Calculated properties

* CsAgAu2Se2 in C2/m, #12, +1.6% biaxial strain in the (001) plane: r2SCAN meta-GGA me* 0.37 m_0
* CoZr4N5 in I4/m, #87, spins alternating (101) planes: r2SCAN meta-GGA density ρ 7.024 g/cc, average nearest-neighbor distance 2.231 angstrom
* La2Fe17 in R-3m: DFT (PBEsol) V/N 13 A^3/atom
* G-phase MnAl12, -1.5% biaxial strain in the (001) plane: DFT (PBEsol) near-Fermi-level density of states (DOS, window half-width ≈ 0.4 eV) 0.291 states/eV per atom, E(ε) − E(0) 5.008 meV per atom, half-trace of the in-plane stress tensor (compression negative) -3.463 GPa
* CuAgB2S4 in I-4, #82: DFT (PBEsol) me* 0.57 m_0
* MgZnPt6 in Fm-3m, #225, -0.8% biaxial strain in the (111) plane: DFT (PBEsol) near-Fermi-level density of states (DOS, window half-width ≈ 0.2 eV) 0.858 states/eV per atom, E(ε) − E(0) 2.594 meV per atom, half-trace of the in-plane stress tensor (compression negative) -3.601 GPa
* Y3Cu4Ge4 in Immm, #71, -1.5% uniaxial strain along [001]: HSE06 hybrid DFT E(ε) − E(0) 2.478 meV per atom, uniaxial stress σ (positive in tension) -3.082 GPa
* Cd4SeSPo2 in Aem2, #39: PET-MAD-S 1.6 (machine-learned potential) bulk elastic modulus 43 GPa
* CS2 in P-3m1: r²SCAN+D3(BJ) density ρ 2.980 g/cc, average nearest-neighbor distance 2.083 angstrom, cell parameter a 2.899 angstrom, cell length c 5.829 angstrom, minimum nearest-neighbour distance for C 2.083 angstrom [measured: CS2 (phase not stated): density = 1.5539 g/cm³ (157.5 K)]
* Mn3Sn in Pm-3n, #223: r2SCAN meta-GGA (remark: not the ground state) heat of formation 0.0 eV per atom
* Sc3RuIr2Al3 in P-62m, #189, on the lattice of Sc3RuIr2Ga3: r2SCAN meta-GGA (remark: doubtful) near-Fermi-level density of states (DOS, window half-width ≈ 0.2 eV) 0.738 states/eV per atom
* ScTiPd6 in P4/mmm, #123, -2% biaxial strain in the (001) plane: OFR2 computed bandgap 0.0 eV
* Ce2CuRuSi2 in P-4m2, #115: DFT-LDA (remark: doubtful: it includes the strain energy of another functional's geometry) heat of formation -0.5 eV per atom
* SbGaO2Se in P4mm, #99: DFT (PBEsol) C13 61.47 GPa, C33 141.7 GPa, C44 3.26 GPa, median of the energy distribution of optical transitions 4.256 eV, Voigt-Reuss-Hill Poisson ratio ν_VRH 0.397
* BaAg2AlSe4 in I-42m, #121, on the lattice of BaAg2InSe4: HSE06 hybrid DFT near-Fermi-level density of states (DOS, window half-width ≈ 0.2 eV) 0.345 states/eV per atom
* PbZn4S4Te in Imm2, #44: HSE06 hybrid DFT computed bandgap 1.2 eV